Calculated properties

Formula & Symmetry & Functional & Volume [Å3/atom] \\
\hline
Fe4Pt & I4/m & r²SCAN & 12.7 \\
PrMgSi2 & I41/amd & r²SCAN & 21.1 \\